Crystal  Symmetry  Case  Theory  Result
LiNbO3-type ULiO3  -  (11-20) surface plane, 10.8 Å thick film  DFT (r2SCAN)  largest spin moment on one atom 1.099 μB
Sc7P3  P63mc  -  hybrid DFT (HSE06)  density of states within about 0.4 eV of the Fermi level 0.602 states/eV per atom
VCu2Se2S2  Cmm2  -  DFT (r2SCAN)  density of states within about 0.4 eV of the Fermi level 0.637 states/eV per atom
CuRhHf4  P4/mmm  -  DFT (PBEsol)  lowest optical phonon at the zone centre (negative if imaginary) 56.81 cm⁻¹
Ir7NiSnGe3  Cm  -  DFT (PBEsol)  calculated band gap 0.00 eV
BaLaAl2Ge2  P-3m1  (11-20) surface, 6.4 Å film  DFT (r2SCAN)  mean distance to the nearest neighbour 2.791 Å; distance between the film's outermost nuclei 4.978 Å; shortest distance between two atoms 2.475 Å
Ca6LaTe8  I4/mmm  neutral Te vacancy (5-fold site), 30-atom cell  DFT (r2SCAN)  density of states within about 0.4 eV of the Fermi level 0.002 states/eV per atom
cubic La2O3  Ia-3  Mo_La center (site 1 of 2), 1/16 substitution  DFT (PBEsol)  net spin moment of the cell 3 μB; largest spin moment on one atom 1.869 μB